DFT results

When Al diffusion along the Σ5 (310)[001] symmetric tilt grain boundary in bcc Mo is calculated with RPBE (remark: the same calculation in r2SCAN missed its lab check), the relative energy of substitutional Al, referenced to the most stable Al state there is 0.00 eV and the energy of the Al interstitial/interstitialcy relative to the lowest-energy Al configuration there is 1.57 eV.